Computed values

Calculations on tetragonal BaAu<sub>2</sub>InBi(100) (I-4m2, #119) (d<sub>slab</sub> = 9.4 Å) with DFT (PBEsol) yield a work function of 3.74 eV.

With HSE06+D3, we obtain for a 2D form of monoclinic InGa<sub>3</sub>Se<sub>3</sub>S (Pm, #6) (1L nanosheet) an energy of cleavage of 0.19 J m⁻².

With PET-OMat-S (machine-learned potential), we obtain for tetragonal Pd<sub>5</sub>Cu<sub>4</sub> (I4/mmm, #139) a modulus of rigidity (Hill average) of 48.70 GPa, a Hill-averaged Young's modulus of 132.3 GPa, a single-crystal elastic constant C11 of 233.1 GPa, a single-crystal elastic constant C12 of 94.82 GPa, a single-crystal elastic constant C13 of 141.6 GPa and a single-crystal elastic constant C33 of 180.7 GPa.

With HISS, we obtain for Hg4S3Se (P3m1) a calculated widest gap in the density of states around E<sub>F</sub> of 0.552 eV and a calculated E<sub>LUMO</sub> − E<sub>HOMO</sub> of 0.552 eV.

With vdW-DF3-opt2, we obtain for tetragonal LaSc<sub>5</sub>Zn<sub>4</sub>(101) (P4/mmm, #123) (d<sub>slab</sub> = 13.1 Å) a work function of 3.75 eV.

With rev-vdW-DF2, we obtain for the (100) surface of Ni3Ge (I4/mmm) (5.4 Å film) a work function of 5.01 eV.

Calculations on monoclinic Ag<sub>5</sub>Cu<sub>2</sub> (C2/m, #12) with vdW-DF yield an electronic density of states near the Fermi level (within about 0.4 eV) of 0.255 states/eV per atom.

Calculations on a Sb<sub>Bi</sub> center in rhombohedral BiInMn<sub>2</sub>O<sub>6</sub> (R3, #146) (1 of 4 replaced) with DFT (PBEsol) (remark: doubtful: the moment doesn't fit the electron count, so bands are partly filled on this k-mesh) yield a net magnetic moment of the simulation cell (spin only) of 33.87 Bohr magnetons and a largest atomic spin magnetic moment of 3.924 Bohr magnetons.

Calculations on Mo<sub>2</sub>GaC MAX phase(10-10) (P6<sub>3</sub>/mmc, #194) (d<sub>slab</sub> = 7.9 Å) with DFT (r2SCAN) yield a mean nearest-neighbor separation of 2.212 Å, a slab thickness between the outermost nuclei of 6.545 Å and a minimum nearest-neighbour distance of 2.043 Å.

With hybrid DFT (HSE06), we obtain for the (010) surface of Mg2C3 (C2/m) (9.3 Å film) a mean nearest-neighbor separation of 1.684 Å, a slab thickness between the outermost nuclei of 7.167 Å and a minimum nearest-neighbour distance of 1.319 Å.

Calculations on monoclinic RbCrCl<sub>3</sub>(100) (C2/c, #15) (d<sub>slab</sub> = 12.0 Å) with DFT (r2SCAN) (remark: not the ground state) yield an ionisation energy of 3.91 eV.

With DFT (r2SCAN), we obtain for hexagonal V<sub>4</sub>SnC<sub>2</sub>Se (P-6m2, #187) a lattice constant a of 3.154 Å, a lattice constant c of 11.95 Å, a calculated density of 6.864 g/cm^3, a mean nearest-neighbor separation of 2.223 Å and a minimum nearest-neighbour distance of 2.048 Å.

Calculations on a neutral S<sub>W</sub> center in trigonal Ta<sub>2</sub>WMoS<sub>8</sub> (P3m1, #156) (48-site supercell) with r2SCAN+D3(BJ) yield an average outward relaxation of the first-neighbor shell around the defect of 0.066 Å and a max. displacement of host atoms of 0.138 Å.

With hybrid DFT (HSE06), we obtain for a Cl<sub>S</sub> center (site 2 of 2) in a sheet of W<sub>3</sub>MoS<sub>4</sub>Te<sub>4</sub> (1 of 12 replaced) (remark: doubtful) a work function of 3.86 eV.

Calculations on a F<sub>O</sub> center in cubic La<sub>6</sub>Sn<sub>2</sub>NO (Fm-3m, #225) (1 of 4 replaced) with hybrid DFT (HSE06) yield an electronic density of states near the Fermi level (within about 0.4 eV) of 0.638 states/eV per atom.

With HSE12s, we obtain for Ni substituting for Cu (next to 4 Cr and 8 Pt) in CrPt4Cu3 (C2/m) (1 in 12) (remark: doubtful: the average over energy may be far from the value at the Fermi level itself, and can even change the other way) a spin polarisation of the electronic states near the Fermi level of 4.39 %.